Simulation summary

compound; space group; theory; volume [Å³/atom]
monoclinic RbKAgAs; P2₁/m, #11; MACE-MPA-0 (machine-learned potential); 32.0
Ca2LaZn3; P4/mmm; PET-MAD-S 1.6 (machine-learned potential); 25.1